DFT results

When chalcopyrite ZnSiAs2 [I-42d] (at 0.5 GPa) is calculated with r2SCAN, the volumetric strain is -0.634 %.
We ran r2SCAN on Pb₂Zn₃STe₄ [R3m, rhombohedral] and found that its E_f is -0.4 eV atom⁻¹.
When Li₅PS [P4/mmm, tetragonal] (-0.8% strain applied along the [001] axis) is calculated with rev-vdW-DF2, the calculated E_gap is 1.5 eV.
We ran r2SCAN on InGaSb₂ [Pmm2, orthorhombic] and found that its volume is 26 Å³/atom.